Computed values

| Formula | Symmetry | Functional | Remark | net magnetic moment μ [μB/atom] | measured |
|---|---|---|---|---|---|
| Ca2CrVO6 | P21 | r²SCAN+U | - | 0.00 | - |
| NaF | Cmcm | r2SCAN meta-GGA | - | 0.00 | - |
| Ra2MgTeO6 | Fm-3m | r2SCAN meta-GGA | - | 0.00 | - |
| ReOCl3 | P21/c | r²SCAN+rVV10 | - | 0.00 | - |
| KMg4P3 | R-3m | r²SCAN+rVV10 | - | 0.00 | - |
| Ti2FeAl | Fm-3m | DFT (PBE) | - | 0.00 | - |
| K4PbO3 | P-1 | r2SCAN meta-GGA | - | 0.00 | - |
| Mo2NiCuP4 | P-3m1 | r2SCAN meta-GGA | - | 0.00 | - |
| NaMnCrO4 | Pnma | r²SCAN+U | - | 0.86 | - |
| Hf2Mn3Si | P63/mmc | r2SCAN meta-GGA | - | 0.24 | - |
| kyanite (Al2SiO5) | - | r²SCAN0 | - | 0.00 | - |
| FeAlO3 | R3c | r²SCAN+U | - | 0.00 | FeAlO3 (orthorhombic, Pna21): saturation moment per atom 0.08 μB (powder, approximate, spontaneous magnetization per Fe) |
| Zr4AlAs | I4mm | r2SCAN meta-GGA | - | 0.00 | - |
| MgWNi6 | P4/mmm | r2SCAN meta-GGA | - | 0.00 | - |
| NbVC2 | R-3m | DFT (PBE) | - | 0.00 | - |
| AgCr2Te3I | R-3m | r2SCAN meta-GGA | - | 0.86 | - |
| LuAcBe2Si2 | P63/mmc | r2SCAN meta-GGA | - | 0.15 | - |
| Ba2AuBi | Cmcm | r2SCAN meta-GGA | - | 0.00 | - |
| NaLiB2O3F2 | R32 | r2SCAN meta-GGA | - | 0.00 | - |
| BaMn(SO4)2 | P321 | r2SCAN meta-GGA | - | 0.00 | - |
| NaReN2 | P-6m2 | r2SCAN meta-GGA | - | 0.00 | - |
| Cs5HoTe4 | Pmmn | DFT (PBE) | 4f moments left out | 0.00 | - |
| CsAu3S2 | P-3m1 | r²SCAN+rVV10 | - | 0.00 | - |
| Mn3Co4SiC | Pmmm | r2SCAN meta-GGA | - | 1.46 | - |
| AcNi2Sn2 | P21/m | DFT (PBEsol) | - | 0.00 | - |
| Th7Ge3 | P63mc | DFT-LDA | - | 0.00 | - |
| Ca2ScAsO6 | R-3 | HSE06 hybrid DFT | - | 0.00 | - |
| CrV5O6 | R-3m | r²SCAN+U | - | 0.00 | - |
| KUS2 | R-3m | r²SCANh | - | 0.75 | - |
| PtZn2In | Cmcm | r2SCAN meta-GGA | - | 0.00 | - |
| hexagonal U3O8 | - | r²SCAN+rVV10 | - | 0.00 | - |
| CoMnF8 | P-1 | r2SCAN meta-GGA | - | 0.60 | - |